First-principles data

ZrP2O6F2 (P-3m1, no. 164), electron carriers by HSE06 with spin–orbit coupling → highest power factor over relaxation time (300 K) 8.2 ×10¹⁰ W/(m K² s), highest power factor over relaxation time (600 K) 17 ×10¹⁰ W/(m K² s), highest power factor over relaxation time (900 K) 26 ×10¹⁰ W/(m K² s)
BaMg5Sb4 (P-3m1, no. 164), electron carriers by r²SCAN with spin–orbit coupling (remark: The undoped crystal's own electrons and holes change the coefficient by 10 μV/K or more up to 10¹⁸ per cm³ at 600 K and up to 10¹⁹ at 900 K, and the second set's often at heavier doping and lower temperature too. Those values hang on the gap, and on giving electrons and holes the same relaxation time. r2SCAN usually makes a gap too narrow. HSE06 gives these bands a gap of 0.65 eV) → highest power factor over relaxation time (300 K) 12 ×10¹⁰ W/(m K² s), highest power factor over relaxation time (600 K) 30 ×10¹⁰ W/(m K² s), highest power factor over relaxation time (900 K) 52 ×10¹⁰ W/(m K² s)
wurtz-stannite Li2CdSiS4, holes by r²SCAN with spin–orbit coupling → highest power factor over relaxation time (300 K) 10 ×10¹⁰ W/(m K² s), highest power factor over relaxation time (600 K) 17 ×10¹⁰ W/(m K² s), highest power factor over relaxation time (900 K) 21 ×10¹⁰ W/(m K² s)
InF2 (C2/c, no. 15), holes by HSE06 with spin–orbit coupling → highest power factor over relaxation time (300 K) 8.5 ×10¹⁰ W/(m K² s), highest power factor over relaxation time (600 K) 18 ×10¹⁰ W/(m K² s), highest power factor over relaxation time (900 K) 25 ×10¹⁰ W/(m K² s)
SmTiO3Cl (C2/m, no. 12), electron carriers by r²SCAN with spin–orbit coupling (remark: The electrons are so heavy that they may hop rather than move in bands, which the calculation assumes) → highest power factor over relaxation time (300 K) 8.2 ×10¹⁰ W/(m K² s), highest power factor over relaxation time (600 K) 13 ×10¹⁰ W/(m K² s), highest power factor over relaxation time (900 K) 15 ×10¹⁰ W/(m K² s)
Ba3Zr2TiO9 (P-3m1, no. 164), holes by r²SCAN with spin–orbit coupling → highest power factor over relaxation time (300 K) 34 ×10¹⁰ W/(m K² s), highest power factor over relaxation time (600 K) 58 ×10¹⁰ W/(m K² s), highest power factor over relaxation time (900 K) 72 ×10¹⁰ W/(m K² s)
PrRh3C (Pm-3m, no. 221), electron carriers by r²SCAN with spin–orbit coupling (remark: The undoped crystal's own electrons and holes change the coefficient by 10 μV/K or more up to 10²¹ per cm³ at 300 K, up to 10²¹ at 600 K and up to 10²¹ at 900 K, and the second set's often at heavier doping and lower temperature too. Those values hang on the overlap, and on giving electrons and holes the same relaxation time. r2SCAN can close a real gap. In the DFT code and without spin-orbit coupling, HSE06 gives these bands no gap) → highest power factor over relaxation time (300 K) 0.71 ×10¹⁰ W/(m K² s), highest power factor over relaxation time (600 K) 2.9 ×10¹⁰ W/(m K² s), highest power factor over relaxation time (900 K) 5.8 ×10¹⁰ W/(m K² s)
Ag2TeS (Cmc21), holes by r²SCAN with spin–orbit coupling (remark: The undoped crystal's own electrons and holes change the coefficient by 10 μV/K or more up to 10²⁰ per cm³ at 300 K, up to 10²⁰ at 600 K and up to 10²¹ at 900 K, and the second set's often at heavier doping and lower temperature too. Those values, of which some even have their sign reversed, hang on the overlap, and on giving electrons and holes the same relaxation time. r2SCAN can close a real gap. HSE06 gives these bands no gap) → highest power factor over relaxation time (300 K) 0.92 ×10¹⁰ W/(m K² s), highest power factor over relaxation time (600 K) 2.3 ×10¹⁰ W/(m K² s), highest power factor over relaxation time (900 K) 3.2 ×10¹⁰ W/(m K² s)
BeSnN2 (Pna21, no. 33), electron carriers by r²SCAN with spin–orbit coupling → highest power factor over relaxation time (300 K) 1.9 ×10¹⁰ W/(m K² s), highest power factor over relaxation time (600 K) 5.2 ×10¹⁰ W/(m K² s), highest power factor over relaxation time (900 K) 9.3 ×10¹⁰ W/(m K² s)
Sr2CaAl2As4 (C2/m, no. 12), electron carriers by r²SCAN with spin–orbit coupling (remark: The undoped crystal's own electrons and holes change the coefficient by 10 μV/K or more up to 10¹⁸ per cm³ at 600 K and up to 10¹⁹ at 900 K, and the second set's often at heavier doping and lower temperature too. Those values hang on the gap, and on giving electrons and holes the same relaxation time. r2SCAN usually makes a gap too narrow. HSE06 gives these bands a gap of 0.78 eV) → highest power factor over relaxation time (with a coefficient of at least 100 microvolt per K, 300 K) 4.9 ×10¹⁰ W/(m K² s), highest power factor over relaxation time (with a coefficient of at least 100 microvolt per K, 600 K) 18 ×10¹⁰ W/(m K² s)
Ag2In2Te3S (C2, no. 5), holes by HSE06 with spin–orbit coupling → highest power factor over relaxation time (300 K) 5.5 ×10¹⁰ W/(m K² s), highest power factor over relaxation time (600 K) 18 ×10¹⁰ W/(m K² s), highest power factor over relaxation time (900 K) 31 ×10¹⁰ W/(m K² s)
monoclinic ZnAs2, electron carriers by r²SCAN with spin–orbit coupling (remark: The undoped crystal's own electrons and holes change the coefficient by 10 μV/K or more up to 10¹⁸ per cm³ at 600 K and up to 10¹⁹ at 900 K, and the second set's often at heavier doping and lower temperature too. Those values hang on the gap, and on giving electrons and holes the same relaxation time. r2SCAN usually makes a gap too narrow. HSE06 gives these bands a gap of 0.91 eV) → highest power factor over relaxation time (300 K) 9.0 ×10¹⁰ W/(m K² s), highest power factor over relaxation time (600 K) 24 ×10¹⁰ W/(m K² s), highest power factor over relaxation time (900 K) 40 ×10¹⁰ W/(m K² s)
Ag3(NO3)2(N3) (Cmc21, no. 36), holes by HSE06 with spin–orbit coupling → highest power factor over relaxation time (300 K) 14 ×10¹⁰ W/(m K² s), highest power factor over relaxation time (600 K) 24 ×10¹⁰ W/(m K² s), highest power factor over relaxation time (900 K) 26 ×10¹⁰ W/(m K² s)
PdS2 (C2/m), electrons by HSE06 with spin–orbit coupling → highest power factor over relaxation time (300 K) 17 ×10¹⁰ W/(m K² s), highest power factor over relaxation time (600 K) 50 ×10¹⁰ W/(m K² s), highest power factor over relaxation time (900 K) 85 ×10¹⁰ W/(m K² s)
ordered Ba0.8Ca0.2F2 (I4/m, no. 87), holes by HSE06 with spin–orbit coupling (remark: The holes are so heavy that they may hop rather than move in bands, which the calculation assumes) → highest power factor over relaxation time (300 K) 7.6 ×10¹⁰ W/(m K² s), highest power factor over relaxation time (600 K) 6.6 ×10¹⁰ W/(m K² s), highest power factor over relaxation time (900 K) 6.0 ×10¹⁰ W/(m K² s)
ordered Sr0.5Ca0.5As (P-62m, no. 189), electron carriers by r²SCAN with spin–orbit coupling (remark: The undoped crystal's own electrons and holes change the coefficient by 10 μV/K or more up to 10¹⁸ per cm³ at 300 K, up to 10¹⁹ at 600 K and up to 10²⁰ at 900 K, and the second set's often at heavier doping and lower temperature too. Those values hang on the gap, and on giving electrons and holes the same relaxation time. r2SCAN usually makes a gap too narrow. HSE06 gives these bands a gap of 0.57 eV) → highest power factor over relaxation time (300 K) 45 ×10¹⁰ W/(m K² s), highest power factor over relaxation time (600 K) 73 ×10¹⁰ W/(m K² s), highest power factor over relaxation time (900 K) 98 ×10¹⁰ W/(m K² s)
ZnIn3AsTe4 (P1, no. 1), electron carriers by r²SCAN with spin–orbit coupling → highest power factor over relaxation time (300 K) 7.4 ×10¹⁰ W/(m K² s), highest power factor over relaxation time (600 K) 24 ×10¹⁰ W/(m K² s), highest power factor over relaxation time (900 K) 37 ×10¹⁰ W/(m K² s)
KBS2 (R-3c, no. 167), holes by HSE06 with spin–orbit coupling → highest power factor over relaxation time (300 K) 5.8 ×10¹⁰ W/(m K² s), highest power factor over relaxation time (600 K) 11 ×10¹⁰ W/(m K² s), highest power factor over relaxation time (900 K) 13 ×10¹⁰ W/(m K² s)
ScSe2 (C2/m, no. 12), holes by HSE06 with spin–orbit coupling → highest power factor over relaxation time (with a coefficient of at least 100 microvolt per K, 600 K) 15 ×10¹⁰ W/(m K² s)
Na2TiGeO5 (P4/nmm, no. 129), holes by HSE06 with spin–orbit coupling → highest power factor over relaxation time (300 K) 11 ×10¹⁰ W/(m K² s), highest power factor over relaxation time (600 K) 19 ×10¹⁰ W/(m K² s), highest power factor over relaxation time (900 K) 24 ×10¹⁰ W/(m K² s)
Hf2N2Se (P63/mmc, no. 194), holes by r²SCAN with spin–orbit coupling (remark: The undoped crystal's own electrons and holes change the coefficient by 10 μV/K or more up to 10¹⁸ per cm³ at 900 K, and the second set's often at heavier doping and lower temperature too. Those values hang on the gap, and on giving electrons and holes the same relaxation time. r2SCAN usually makes a gap too narrow. HSE06 gives these bands a gap of 1.42 eV) → highest power factor over relaxation time (300 K) 4.7 ×10¹⁰ W/(m K² s), highest power factor over relaxation time (600 K) 14 ×10¹⁰ W/(m K² s), highest power factor over relaxation time (900 K) 26 ×10¹⁰ W/(m K² s)
Ba2GeS4 (Pnma, no. 62), holes by HSE06 with spin–orbit coupling → highest power factor over relaxation time (300 K) 13 ×10¹⁰ W/(m K² s), highest power factor over relaxation time (600 K) 32 ×10¹⁰ W/(m K² s), highest power factor over relaxation time (900 K) 44 ×10¹⁰ W/(m K² s)
SrSc2O4 (Cmcm), electrons by HSE06 with spin–orbit coupling → highest power factor over relaxation time (300 K) 4.1 ×10¹⁰ W/(m K² s), highest power factor over relaxation time (600 K) 11 ×10¹⁰ W/(m K² s), highest power factor over relaxation time (900 K) 20 ×10¹⁰ W/(m K² s)
LiBa2GaS4 (P21/m), holes by HSE06 with spin–orbit coupling → highest power factor over relaxation time (300 K) 8.7 ×10¹⁰ W/(m K² s), highest power factor over relaxation time (600 K) 19 ×10¹⁰ W/(m K² s), highest power factor over relaxation time (900 K) 28 ×10¹⁰ W/(m K² s)